W$_{2}$AlC (P6$_{3}$/mmc), under biaxial strain of -2.25% in the (10-10) plane
functional: mBEEF
volume: 12.6 Å³/atom